DFT results

With the study of adsorption in HSE06 (starting from r²SCAN's structures), we obtain for the (100) surface of MgAl2O4 spinel in Fd-3m an OH adsorption energy (HSE06) of 2.03 eV.
Calculations on tetragonal Ag4TeSe5 in I4/m with r2SCAN meta-GGA yield a V/N of 21.9 A^3/atom.
Calculations on orthorhombic ZnBeSe2 in Pna21 with r²SCAN+rVV10 yield a V/N of 19.6 A^3/atom.
With r²SCAN+rVV10, we obtain for YAl3Ge3 in R-3 a bulk modulus B of 68 GPa.
With r²SCAN+D4, we obtain for triclinic Ge4Se3S in P-1 an E_f of -0.23 eV per atom.
Calculations on a Mo-for-Ag substitution (MoAg) in tetragonal AIS with r²SCAN, against HSE06's band edges yield an ionisation energy of the defect's deepest level with respect to the closer band edge of 0.43 eV, a defect luminescence band maximum of 0.84 eV and a classical energy barrier to non-radiative capture at the defect of 0.49 eV.
Calculations on the (3 1 0) surface plane of zircon-type yttrium vanadate with r2SCAN meta-GGA yield a surface energy per unit area of 0.81 J m-2.
With r2SCAN meta-GGA, we obtain for Y24Al7RuO48 in P1 a V/N of 13.1 A^3/atom.
With r2SCAN meta-GGA, we obtain for the (2-1-12) surface plane of trigonal BaSb2O6 (barium metaantimonate) in P-31m a surface energy per unit area of 0.95 J m-2.
With r2SCAN meta-GGA, we obtain for tetragonal Cu2InO4 in I41/a a magnetic moment per atom of 0.00 μ_B/atom.
Calculations on hexagonal Ta4Co3 in P6/mmm with r²SCAN+rVV10 yield a G of 119 GPa and an E of 302 GPa.
With r2SCAN meta-GGA, we obtain for L21 Co2FeAl a volumetric mass density of 7.38 g/cm3, an energy above the lowest-energy combination of other phases of -8 meV atom⁻¹, an E_coh per atom of 4.81 eV per atom and a density of states at the Fermi energy of 0.22 per eV per atom.
Calculations on monoclinic La2Pd4Al3 in C2/m with r2SCAN meta-GGA yield an E_f of -0.62 eV per atom.
With r2SCAN meta-GGA, we obtain for the (02-27) surface plane of β-DyAl3 a workfunction of 4.06 eV.
With r2SCAN meta-GGA, we obtain for the (001) surface of TaNbMo in Fmm2 a surface energy per unit area of 2.56 J m-2.
Calculations on the (11-1) surface of Ir2Ga5 in C2/c with r2SCAN meta-GGA yield a workfunction of 4.27 eV.